HSE06+BSE run on scheelite-type SrMoO4 (I41/a) finished: binding energy of the lowest direct exciton = 1.750 eV, energy of the lowest bright exciton = 3.813 eV, refractive index at 589 nm with excitons = 2.025; vs expt.: refractive index 1.91 (at 589 nm)
HISS run on PtAgB (P3̄m1), 4/4 superlattice finished: density of states within about 0.4 eV of the Fermi level = 0.317 states/eV per atom
HSE06 run on LuY (P3̄m1), 2/2 superlattice finished: density of states within about 0.4 eV of the Fermi level = 1.384 states/eV per atom, shear modulus (Hill average) = 25.36 GPa, Young's modulus (Hill average) = 63.27 GPa, Poisson's ratio (Hill average) = 0.248, longitudinal speed of sound in a polycrystal = 3.327 km/s, transverse speed of sound in a polycrystal = 1.927 km/s
r²SCAN run on Pt₂Fe₄NbTa (P4/mmm), 1/1 superlattice finished: density of states within about 0.4 eV of the Fermi level = 0.536 states/eV per atom, spin polarisation near the Fermi level = -72.46 %, largest spin moment on one atom = 2.050 μB
r²SCAN run on TaTiW2 (Pmma), 2 + 2 superlattice finished: mean distance from Ta to its 8 nearest neighbours = 2.782 Å
AM05 run on Ru₄CoMnSb₂ (P4/mmm), 1/1 superlattice finished: magnetic moment = 0.7 μB per atom
OFR2 run on CuSiAsTe (R3m) (remark: doubtful: it includes the strain energy of another functional's geometry) finished: formation energy = 0.0 eV per atom
LDA run on MnCoN2 (P-4m2), 1 + 1 superlattice finished: density of states within about 0.4 eV of the Fermi level = 0.816 states/eV per atom
GAM run on Pt₂NbHfGe₂ (Pmn2₁) (remark: doubtful: it includes the strain energy of another functional's geometry) finished: formation energy = -0.7 eV per atom
vdW-DF-cx run on ZnIr₂Y₂ (Immm) finished: density of states within about 0.4 eV of the Fermi level = 0.519 states/eV per atom
r²SCAN run on AgCuY₂Sr₂SeSTe₄ (Cm), 2/2 superlattice finished: volume = 28 Å³ per atom
MS-PBEl run on IrRuO4 (P21), 2 + 2 superlattice (remark: doubtful: it includes the strain energy of another functional's geometry) finished: formation energy = -0.7 eV per atom
PBEsol run on Eu₄As₂O (I4/mmm) finished: density of states within about 0.4 eV of the Fermi level = 2.277 states/eV per atom, spin polarisation near the Fermi level = 98.52 %, largest spin moment on one atom = 6.806 μB
r²SCAN run on Al₃RhCoMo (Pmma), 2/2 superlattice finished: density = 7.092 g/cm³, mean distance to the nearest neighbour = 2.491 Å, lattice constant a = 4.096 Å, lattice constant b = 9.499 Å, lattice constant c = 8.153 Å, mean distance from Rh to its 8 nearest neighbours = 2.543 Å
HSE06 run on MgSrPH (P6̄m2) (remark: doubtful: the cell's symmetry or starting geometry may have kept it from a lower structure) finished: hole mass (harmonic mean over directions) = 0.398 m_e
HSE06 run on CuIrAl4 (Pmmn), 2 + 2 superlattice finished: formation energy = -0.5 eV per atom
r²SCAN run on BaCaAg4 (Pmmm), 1 + 1 superlattice finished: density of states within about 0.4 eV of the Fermi level = 0.388 states/eV per atom
MGGAC run on Sb2SSe2, sheet, two layers, parallel, Se over Se finished: electron affinity = 4.7 eV
r2SCAN+rVV10 run on CoSe, sheet, two layers, turned 180°, Se over Co finished: lattice constant a = 3.688 Å, mean distance to the nearest neighbour = 2.263 Å, height between the outermost atoms = 9.195 Å, spacing of the two layers' centres = 6.145 Å
SevenNet-0 (machine-learned potential) run on Sc6SiGeS4 (Pmmn), 2 + 2 superlattice finished: shear modulus (Hill average) = 30.97 GPa, Young's modulus (Hill average) = 82.63 GPa, Poisson's ratio (Hill average) = 0.334, longitudinal speed of sound in a polycrystal = 5.837 km/s, transverse speed of sound in a polycrystal = 2.913 km/s, elastic Debye temperature = 365.2 K
LDA run on RhAuS₂ (P2/c) (remark: doubtful: it includes the strain energy of another functional's geometry) finished: formation energy = -0.4 eV per atom
LDA+U run on ZnMnSr₂O₂Se₂ (P3m1) finished: largest spin moment on one atom = 4.668 μB
PBEsol+D3 run on Po2Bi2S, sheet, two layers, parallel, Po over Po finished: ionization energy = 4.8 eV
PBEsol run on Cu3Ti-type SnCu₃ finished: density of states within about 0.4 eV of the Fermi level = 0.265 states/eV per atom